Calculated properties

formula & symmetry & theory & remark & enthalpy of formation [eV per atom] \\
\hline
Ti2AuNi3Al2 & P-4m2 & r²SCAN & - & -0.6 \\
Mo₄CoP & I422, no. 97 & PET-OMat-S (machine-learned potential) & - & -0.3 \\
VNbSiGe & Pmm2, no. 25 & AM05 & - & -0.3 \\
Pb₃Si₄Ge₇ & R3m, no. 160 & r²SCAN & - & 0.2 \\
Na₂LiInBrCl₅ & P1, no. 1 & vdW-DF-cx & doubtful: it includes the strain energy of another functional's geometry & -1.6 \\
MgCdSTe & R3m & GGA-PBEsol & - & -0.8 \\
Cs₃Ag₂Cl & P4/mmm, no. 123 & GGA-PBEsol & - & -0.5 \\
ScGa2N3 & Immm & PET-OMat-S (machine-learned potential) & - & -0.6 \\